Q: What does r²SCAN give for EuTa2O6 (P-31m)?
A: The largest atomic moment is 6.68 μB, the magnetisation is 0.64 T and the lead of parallel spins over the best other order is 2 meV per magnetic atom.